1. In4Ga2Sb3As3 [P-4m2], uniaxial strain ∥ [110]: +2%: DFT-PBE lattice constant a 4.461 Å, lattice constant c 18.77 Å, density 5.288 g/cm³, mean distance to the nearest neighbour 2.676 Å, shortest distance from Sb to its first shell of neighbours 2.697 Å, longest distance from Sb to its first shell of neighbours 2.833 Å